S7SeSn4 in #160, S-site As (site 2 of 3), with 7.14% arsenic by PBE (remark: doubtful) → net μ_spin per cell 0.334 μ_B, largest on-site spin moment 0.083 μ_B
C5Hf2Si3 in #156, C-site B (site 5 of 5), site fraction 1/15 by AM05 → net μ_spin per cell 0.912 μ_B, largest on-site spin moment 0.130 μ_B